Si–O bond cleavage in water of the SiON model cluster Si(NH2)(OH)2–OSiH3 by HF2⁻ accompanied by NH4⁺, 1 M pre-complexed etchant, +3 explicit H2O, associative route by ωB97M-V/SMD//B3LYP-D4 (remark: this method missed its lab check; probably overstates the barrier, as another protonated group would leave first; a lower path may exist) => ΔE‡_elec(gas) contribution to ΔG‡ (25 °C) 74.4 kJ/mol, implicit solvation contribution to the free energy barrier at 25 °C -9.2 kJ/mol, ZPE correction to the activation free energy at 25 °C -9.1 kJ/mol, finite-temperature enthalpy correction to the Gibbs free energy barrier (without ZPVE) at 25 °C 0.5 kJ/mol, activation entropy term −TΔS‡ at 25 °C 0.9 kJ/mol